DFT results

| Crystal | Method | Remark | 0 K dissociation energy [eV] |
|---|---|---|---|
| gas-phase dissociation MoCp(NH2)⁻ → MoCp⁻ + NH2 | ωB97M-V//ωB97X-D3(BJ) | not checked against measurements | 3.67 |